First-principles data

Compound, Symmetry, Case, Theory, Result
HfSrLi2Ge2, P-62m, "As_Ge center (next to 6 Li), 1-in-12 replacement", GGA-PBE, lattice parameter a 6.932 Å; cell parameter along the c axis 8.855 Å; ⟨d⟩ from the doped site to its 6 NNs 2.641 Å; per-atom volume change ΔV/V0 0.062 %
TiHfS4, P-3m1, -, r2SCAN+D3(BJ), lattice parameter a 3.523 Å; cell parameter along the c axis 11.53 Å
AlInN2, P3m1, "Ga_In center (site 3 of 3), 1-in-9 replacement", r²SCAN, lattice parameter a 3.296 Å; cell parameter along the c axis 16.19 Å; ⟨d⟩ from the doped site to its 4 NNs 1.947 Å; per-atom volume change ΔV/V0 -1.876 %
Ta2Nb2AsP3, Cm, "Mo substituting for Ta (site 2 of 4), 25% Mo", GGA-PBEsol, lattice parameter a 11.78 Å; length of lattice vector b 3.336 Å; cell parameter along the c axis 13.34 Å; ⟨d⟩ from the doped site to its 6 NNs 2.515 Å; per-atom volume change ΔV/V0 -1.057 %
SnGeSi, P3m1, -, r²SCAN, lattice parameter a 4.171 Å; cell parameter along the c axis 10.25 Å
lead-tin yellow type I (SnPb2O4), P4_2/mbc, "Al_Sn center, 1-in-4 replacement", GGA-PBE, lattice parameter a 8.799 Å; cell parameter along the c axis 6.387 Å; ⟨d⟩ from the doped site to its 6 NNs 1.982 Å; per-atom volume change ΔV/V0 -4.175 %
ScHf5, P-62m, "Zr substituting for Sc, 1 in 6", GGA-PBEsol, lattice parameter a 5.487 Å; cell parameter along the c axis 4.981 Å; ⟨d⟩ from the doped site to its 12 NNs 3.138 Å; per-atom volume change ΔV/V0 0.011 %
Hf2GeSiO8, I-4, -, GGA-PBE, lattice parameter a 4.830 Å; cell parameter along the c axis 10.61 Å; mass density 7.861 g/cm³; mean nearest-neighbour (NN) spacing 1.799 Å; mean interatomic distance between hafnium and its 8 nearest neighbouring atoms 2.214 Å
CuTi, -, "(11-20)-cut slab, ~8 Å thick", GGA-PBE, lattice parameter a 4.566 Å; length of lattice vector b 4.700 Å; mean nearest-neighbour (NN) spacing 2.478 Å; vertical height h between the lowest and highest atoms 6.890 Å
L21 Ni2MnSb, -, "Al_Ni center, 1-in-16 replacement", GGA-PBEsol, lattice parameter a 6.004 Å; ⟨d⟩ from the doped site to its 8 NNs 2.696 Å; per-atom volume change ΔV/V0 1.788 %
WTe2, -, "P substituting for Te in a sheet, 1 in 24", GGA-PBEsol, lattice parameter a 3.477 Å; vertical height h between the lowest and highest atoms 3.777 Å; ⟨d⟩ from the doped site to its 3 NNs 2.407 Å; relative change in area per atom -0.640 %
Bi2SnZn, R3m, -, GGA-PBEsol, lattice parameter a 4.599 Å; cell parameter along the c axis 22.13 Å; mass density 7.402 g/cm³; mean nearest-neighbour (NN) spacing 2.772 Å; closest atom–atom distance 2.676 Å
Al2Ga3P2As3, Imm2, "Fe_Ga center (site 2 of 2), 16.7% Fe substitution", GGA-PBE, lattice parameter a 3.951 Å; length of lattice vector b 19.93 Å; cell parameter along the c axis 5.656 Å; ⟨d⟩ from the doped site to its 4 NNs 2.360 Å; per-atom volume change ΔV/V0 -0.966 %
AlBSb2, R3m, "Hg_Al center, 1-in-7 replacement", GGA-PBEsol, lattice parameter a 3.974 Å; cell parameter along the c axis 20.59 Å; ⟨d⟩ from the doped site to its 4 NNs 2.687 Å; per-atom volume change ΔV/V0 0.058 %
Hf2ZrTiO8, P-42m, "Ta substituting for Hf, 1 in 4", GGA-PBEsol, lattice parameter a 5.007 Å; cell parameter along the c axis 5.048 Å; ⟨d⟩ from the doped site to its 8 NNs 2.155 Å; per-atom volume change ΔV/V0 -0.462 %
Zn6S2Se3Te, Pm, "Cl_Se center (site 3 of 3), 1-in-6 replacement", r²SCAN, lattice parameter a 6.989 Å; length of lattice vector b 4.025 Å; cell parameter along the c axis 9.768 Å; ⟨d⟩ from the doped site to its 4 NNs 2.596 Å; per-atom volume change ΔV/V0 1.598 %